- molybdenum thermal ALD on Mo(110), metal precursor MoBr4, co-reactant 1,3-C6H8 (1,3-cyclohexadiene), doses: 10 Pa for 2 s then 100 Pa for 10 s, with 5 s purges, chd: 1,3-cyclohexadiene: a mean-field microkinetic model on r²SCAN+rVV10//rev-vdW-DF2 (worse than guessing on published processes) (remark: this model missed its lab check; no growth of Mo; that may be false, as this functional puts deposition too far uphill) net GPC (Mo, 200 °C) 0.00 atoms/nm², net GPC (Mo, 300 °C) 0.00 atoms/nm², net GPC (Mo, 400 °C) 0.00 atoms/nm²